Si(100)-2×1 covered by OH and H (one each per dimer), same-side OH arrangement along the dimer row, reaction O-H* + O-SiH2Cl* → (O)2SiH2* + HCl (later ligand exchange; following O-H* + SiH2Cl2 → O-SiH2Cl* + HCl; the grafted Si is bonded to one O of the surface), 1.18 nm² supercell by r²SCAN+rVV10 (remark: this method missed its lab check on barriers) → barrier height 1.09 eV, ΔE‡_rev (adsorbed products) 0.83 eV
hydroxylated α-cristobalite SiO₂(101) surface with a single-silanol density of 4.9 OH/nm², etch step (*NH)3SiF + CH3F(g) → (*NH)2SiF2 + *NH(CH3) (CH3F breaking the Si-N back bond; NH in place of three of the site's O neighbours), 1.63 nm² supercell by r²SCAN+rVV10 (remark: this method missed its lab check on barriers) → barrier height measured from the adsorbed state 2.59 eV, TS energy relative to separated reactants 2.20 eV, reverse activation energy 2.82 eV